DFT results

r²SCAN run on monoclinic TaUCe2N4 (space group P2/m, monoclinic) finished: volume magnetization μ_0M = 0.069 T, spin polarisation P(E_F) = -11 %
r²SCAN run on tetragonal Ni2La2Ca (space group P4/mbm, tetragonal) finished: wavelength of the reflectance dip = 440 nm, reflectivity at the dip wavelength = 51 %
r²SCAN+rVV10 run on tetragonal Bi2MgCa (space group P4/nmm, tetragonal) finished: enthalpy of formation = -0.64 eV atom⁻¹
r²SCAN run on tetragonal W3Ta2 (space group P4/mmm, tetragonal) finished: B_0 = 271 GPa
r²SCAN shifted to the HSE06 gap + spin-orbit coupling run on NaPbInCl6 (space group P-31c) finished: refractive index perpendicular to the c axis at 589 nm = 1.96, n_c(589 nm) = 1.95
r²SCAN run on orthorhombic Al4Ag2La (space group Cmmm, orthorhombic) finished: L* value = 84, a* value = 2, CIE 1976 b* coordinate = -1, C*_ab = 3
r²SCAN+U run on monoclinic SnCoLa2O6 (space group P2_1/c, monoclinic) finished: modulus of the Co atomic spin moment with SO coupling = 2.62 Bohr magnetons
r²SCAN+rVV10 shifted to the HSE06 gap run on orthorhombic ZrZnCs2S4 (space group Fddd, orthorhombic) finished: refractive index n along [100] at λ = 589 nm = 2.18, refractive index n_b at 589 nm = 2.07, n_c(589 nm) = 2.04
r²SCAN run on PmTb3N4 (space group P2/c) finished: conduction-band effective mass = 0.17 m₀
r²SCAN run on cubic ZnRhSc4 (space group F-43m, cubic) finished: ε″ (interband, 0.5 eV) = 78, ε″ (interband, 0.75 eV) = 46, ε″ (interband, 1 eV) = 37, ε″ (interband, 1.25 eV) = 27, ε″ (interband, 1.5 eV) = 24, ε″ (interband, 2 eV) = 26
r²SCAN+U+rVV10 run on monoclinic FeTl2Cl4 (space group P2_1, monoclinic) finished: 6s-projected electron count per Tl site in the occupied bands = 1.9, band center ε_6s − E_VBM of occupied Tl states = -3.78 eV, 6p-projected electron count per Tl site in the occupied bands = 0.7, 3d-projected electron count per Fe site in the occupied bands = 6.2, band center ε_3d − E_VBM of occupied Fe states = -3.67 eV, 3p-projected electron count per Cl site in the occupied bands = 5.5
r²SCAN run on MgCd(NO2)4·2H2O (space group C2/c) finished: B_0 = 26 GPa
r²SCAN run on orthorhombic SnTi3 finished: 3d-projected electron count per Ti site in the occupied bands = 3.0, occupied Ti 3d band center relative to the Fermi level = -1.29 eV, 5s-projected electron count per Sn site in the occupied bands = 1.4, occupied Sn 5s band center relative to the Fermi level = -8.28 eV, 5p-projected electron count per Sn site in the occupied bands = 3.3, occupied Sn 5p band center relative to the Fermi level = -3.10 eV
r²SCAN run on orthorhombic Ni4Th3Si4 (space group Immm, orthorhombic) finished: DOS at E_F with SOC = 0.60 per eV per atom
r²SCAN run on Sc5ZrIn4 (space group P4/mmm) finished: 450 nm reflectance = 50 %, 550 nm reflectance = 48 %, 633 nm reflectance = 47 %, 650 nm reflectance = 47 %
r²SCAN+rVV10 run on Rb4Y3HfS8 (space group R-3m) finished: minimum hafnium–sulfur bond distance d_min = 2.62 Å, minimum yttrium–sulfur bond distance d_min = 2.74 Å, minimum rubidium–sulfur bond distance d_min = 3.24 Å
r²SCAN run on rhombohedral RhThH6 (space group R-3m, rhombohedral) finished: ε″ (interband, 0.5 eV) = 5.5, ε″ (interband, 0.75 eV) = 15, ε″ (interband, 1 eV) = 12, ε″ (interband, 1.25 eV) = 4.3, ε″ (interband, 1.5 eV) = 2.7, ε″ (interband, 2 eV) = 2.8
r²SCAN+U run on tetragonal NiLaBaO4 (space group I4mm, tetragonal) finished: 5p-projected electron count per Ba site in the occupied bands = 5.8, occupied Ba 5p band center relative to the Fermi level = -10.76 eV, 5d-projected electron count per La site in the occupied bands = 1.2, occupied La 5d band center relative to the Fermi level = -2.83 eV, 4f-projected electron count per La site in the occupied bands = 0.2, occupied La 4f band center relative to the Fermi level = -2.09 eV
r²SCAN+U run on CaMnO2 (space group R-3m) finished: formation energy relative to the convex hull = 23 meV atom⁻¹, ρ = 4.30 g/cc
r²SCAN run on cubic Mn2NiSe4 (space group Fd-3m, cubic) finished: magnetic moment = 0.86 μB/atom
r²SCAN+rVV10 run on Ba2CuAgAs2 (space group P-6m2) finished: average Ba Bader charge = 1.32 e, average Cu Bader charge = -0.06 e, average Ag Bader charge = -0.23 e, average As Bader charge = -1.17 e
r²SCAN run on monoclinic Li2SeO4·H2O (space group P2_1, monoclinic) finished: calculated derivative of the smallest direct gap with respect to ln V = -2.18 eV, inverse volume compressibility = 22.0 GPa
r²SCAN run on hexagonal Ir3HfB4 (space group P6_3/m, hexagonal), 193Ir Mössbauer resonance finished: Ir isomer shift relative to Ir metal = 0.13 mm/s
r²SCAN run on Sr2Ru2Ge2N (space group C2/m) finished: Sr 4d projected DOS at the Fermi level (states/eV per Sr atom) = 0.28, Ru 4d projected DOS at the Fermi level (states/eV per Ru atom) = 0.63, Ge 4s projected DOS at the Fermi level (states/eV per Ge atom) = 0.020, Ge 4p projected DOS at the Fermi level (states/eV per Ge atom) = 0.26, N 2p projected DOS at the Fermi level (states/eV per N atom) = 0.24
r²SCAN run on orthorhombic PdBa (space group Pnma, orthorhombic) finished: average Ba Bader charge = 1.15 e, average Pd Bader charge = -1.15 e
r²SCAN+rVV10 shifted to the HSE06 gap run on CsNaPdSb2 (space group Cmcm) finished: refractive index in the long-wavelength limit = 3.57, optical dielectric constant = 12.7, real part of the complex refractive index at 589 nm = 2.70, long-wavelength birefringence = 0.238, birefringence at a wavelength of 589 nm = 1.363, direct optical absorption onset E_onset at 1 μm⁻¹ = 1.08 eV
HSE06 run on CoSn(SO4)2 (space group P-1) finished: calculated minimum direct band gap = 4.74 eV, calculated energy gap including spin-orbit interaction = 4.72 eV
r²SCAN run on Cr2C (space group Pbcn) finished: shear elastic modulus = 109 GPa, tensile modulus = 260 GPa, ν = 0.19, ρ = 6.08 g/cc, inverse volume compressibility = 140 GPa, universal anisotropic index = 0.13
r²SCAN run on orthorhombic NiVZr (space group Imma, orthorhombic) finished: local magnetic moment on Ni = 0.24 Bohr magnetons
r²SCAN run on cubic AuNi4Er (space group F-43m, cubic) finished: real part of the dielectric function at 633 nm = -11, imaginary relative permittivity (2nk) at 633 nm = 25
r²SCAN run on rhombohedral Mo2BaK2O8 (space group R-3m, rhombohedral) finished: electron density-of-states effective mass = 6.9 m₀, effective density of states for electrons at T = 300 K = 4.5e+20 cm^-3, gap to the next-higher conduction band = 0.11 eV, effective mass of a hole (m*_h) = 6.0 m₀, m_dh* = 6.7 m₀, effective valence band density of states (300 K) = 4.4e+20 cm^-3
r²SCAN run on tetragonal Ru5Nb2MgB2 (space group P4/mbm, tetragonal) finished: ε″ (interband, 0.5 eV) = 50, ε″ (interband, 0.75 eV) = 30, ε″ (interband, 1 eV) = 27, ε″ (interband, 1.25 eV) = 24, ε″ (interband, 1.5 eV) = 22, ε″ (interband, 2 eV) = 31